Simulation summary

S substituting for Si in the amorphous Ti0.50(Si,Ge)0.50 contact film on Si0.5Ge0.5 (site 7 with 7 Ti, 2 Ge and 1 Si neighbors, wide sample 3) / DFT-r2SCAN / volume added by the dopant: 2.63 Å³ / energy left once the dopant is taken out: 0.0011 eV / volume change left once the dopant is taken out, in size: 0.065 Å³
S for Si in the film (site 20, with 6 Ti and 2 Si as neighbours) at a contact of amorphous Ti0.50Si0.50 on Si, wide sample 7 / PET-MAD (a learned potential, unrelaxed) / segregation energy from the bulk: -1.35 eV
atomic oxygen on the Fe monolayer supported on Ni(111) at a strain of +3% / RPA (VASP) / O adsorption energy at 1/4 ML: -3.14 eV
substitutional As on the Si site (site 5, 8 Ti and 1 Ge neighbors) in the amorphous Ti0.62(Si,Ge)0.38 contact film on Si0.5Ge0.5 (sample 1) / r2SCAN (VASP, relaxed) / segregation energy from the bulk: -1.37 eV / shift of the electron barrier: -0.00771 eV / volume added by the dopant: 1.26 Å³